r²SCAN+rVV10 predicts that HfO2 (Pca2₁) doped with Ti at 12.5% of the cation sublattice (coherent with the (111) plane of the polar phase at -2% biaxial strain, in its own most stable orientation, one SQS supercell (Hf28Ti4O64)) has a mean q_B(Ti) of 2.36 e, a mean q_B(Hf) of 2.72 e and a mean q_B(O) of -1.34 e.